Computed values

Formula	System	Functional	Remark	Reverse barrier (from the adsorbed products) [eV]
amorphous SiO2 with 4.1 OH/nm²	reaction O-H* + SiMe2(NMe2)2 → O-SiMe2(NMe2)* + HNMe2 (first ligand exchange), 1.45 nm² supercell	RPBE//r²SCAN+rVV10	r2SCAN+rVV10 missed its lab check on barriers; a higher saddle may lie on the way; one patch of a glass that a learned potential made; other bonds change too; the saddle covers only a later part of the step; the saddle covers only part of the step	1.04